First-principles data

Crystal; Symmetry; System; Method; Remark; A(¹¹⁹Sn) principal value (smallest in magnitude) [MHz]; Intermediate-magnitude principal value of the ¹¹⁹Sn hyperfine tensor [MHz]; Principal ¹¹⁹Sn hyperfine coupling constant of largest magnitude [MHz]
tetragonal rutile tin(IV) oxide; -; point defect Pd_Sn, charge -1, spin 1/2, about C2h symmetry, nucleus: Sn with 6 O at 2.05 to 2.08 Å, 3.69 Å from the atom with the most spin, mean of 4 alike; DFT-HSE06; the isotropic part lacks core polarization; -30.9; -31.4; -35.1
diamond-cubic Ge; Fd-3m; Sn on Ge's site next to interstitial H, at the measured lattice, charge 0, spin 1/2, about C3v symmetry, nucleus: Sn with 4 Ge at 2.60 to 2.84 Å, part of the defect and with the most spin; DFT-HSE06; "this charge is never the stable one; sensitive to the k-mesh; rough, as it's sensitive to the k-mesh; the isotropic part lacks core polarization"; -1868; -1868; -2625